Within rSCAN, ZnHgS$_{2}$ in #156 (-1.6% uniaxial strain along [0001]) is found to have a theoretical E$_{g}$ (direct) of 0.872 eV.
Within PBEsol, HfSi$_{3}$C$_{4}$ in #156 is found to have a lattice parameter a of 3.186 Å, a cell length c of 10.57 Å, a theoretical density of 5.551 g/cm3 and a mean NN distance of 1.919 Å.
SrIn2S4 in Cccm (+1.5% shear strain between [010] and [100]) was studied in PW91, where its theoretical E$_{g}$ (direct) equals 2.248 eV.
Within PBEsol, HfZrO4 in R-3m is found to have a formation enthalpy of -3.57 eV atom⁻¹.